With r2SCAN, we obtain for BaAgP3O9 (P2_12_12_1, #19) a hydrostatic pressure coefficient of the energy gap of -7.7 meV/GPa, a calculated band gap volume deformation potential of 0.31 eV, a calculated slope of the minimum direct gap vs. ln(V/V0) of 0.07 eV and a bulk modulus of 39.8 GPa.
With r2SCAN, we obtain for intermetallic LaAu6Ga4 (P-6m2, #187) a hyperbolic spectral bandwidth Δ(ħω) of 0.00 eV and an average interband dielectric loss factor ε″ over the 800–2500 nm band of 51.
With HSE06, we obtain for half-Heusler DyNiBi (remark: 4f levels left out) a calculated lowest direct bandgap of 1.17 eV.
With r²SCAN+rVV10, we obtain for KCaPSe4 (P2_1/m, #11) an occupation n_3p per K atom of 6.0, a DOS-weighted average of E − E_VBM over occupied K 3p states of -13.45 eV, an occupation n_3p per P atom of 3.0, an occupation n_4p per Se atom of 4.8 and a DOS-weighted average of E − E_VBM over occupied Se 4p states of -1.93 eV.